Compound; Space group; System; Functional; Remark; Result; observed
Co3Ni3In2; R3m; -; PET-OMat-S (machine-learned potential); -; "elastic modulus C11 215.4 GPa; elastic modulus C12 123.0 GPa; elastic modulus C13 100.2 GPa; elastic modulus C33 248.7 GPa; elastic modulus C44 19.00 GPa"; -
CuS2O7; P-1; at 3 GPa; DFT (PBEsol); doubtful: the gap is so narrow that the bands may be inverted; electron effective mass m* 3.16 m_0; -
intermetallic Mn2Fe3Ni2; No. 107; -2% (110) biaxial strain; MEAM (force field); -; "strain energy 4.468 meV/atom; direction-averaged in-plane stress σip (positive for tension) -3.251 GPa"; -
hexagonal-diamond germanium; No. 194; +3% shear, axes [0001] and [1-100]; GFN1-xTB (tight binding); -; "strain energy 1.838 meV/atom; shear stress τ 0.806 GPa"; -
Sn; P43212; -; DFT (PBEsol); -; bulk modulus 38 GPa; Sn (I41/amd): bulk modulus = 55 GPa (298 K)
intermetallic VPt3Zn2; No. 123; +1.6% (001) biaxial strain; LAK; -; computed E_gap 0.0 eV; -
intermetallic NbMoPtAl5; No. 25; -; DFT (r2SCAN); -; cell volume per atom 15 Å³/atom; -
NiRuCu3; Imm2; +3.38% shear strain between [010] and [100]; HISS; -; "average DOS within approximately ±0.2 eV of the Fermi level 0.454 states/eV per atom; strain energy 4.590 meV/atom; shear stress τ 3.764 GPa"; -
Ti6C3N2; No. 12; -; GFN1-xTB (tight binding); -; cell volume per atom 10 Å³/atom; -
intermetallic NbPd6Cu; No. 38; -; DFT (r2SCAN); -; "D_calc 11.18 g cm⁻³; nearest-neighbor distance averaged over all atoms 2.712 angstrom; a-axis length 7.741 angstrom; b 5.526 angstrom; lattice constant c 16.56 angstrom"; -
intermetallic IrAu3; No. 221; -; MS2; -; "average DOS within approximately ±0.2 eV of the Fermi level 0.750 states/eV per atom; mean magnitude of the group velocity on the Fermi surface 3.725 10⁵ m/s"; -
Ga5As2Sb3; R3m; -; vdW-DF-cx; -; cell volume per atom 27 Å³/atom; -
CdSnAs2; Ama2; -0.75% biaxial strain in the (001) plane; DFT (r2SCAN); -; cell volume per atom 28 Å³/atom; -
Tb2O3 (diterbium trioxide); No. 164; +1% (0001) biaxial strain; hybrid DFT (HSE06); doubtful; computed E_gap 4.3 eV; unstrained Tb2O3 (Ia-3): band gap = 3.8 eV
BeCd3TeS3; No. 38; -; PET-OMAD-S+D3(BJ) (machine-learned potential); without LO-TO splitting; highest Γ-point phonon frequency 536 cm⁻¹; -
CaZrSi2O7; C2; -; GW (G0W0 from HSE06); -; computed E_gap 7.9 eV; -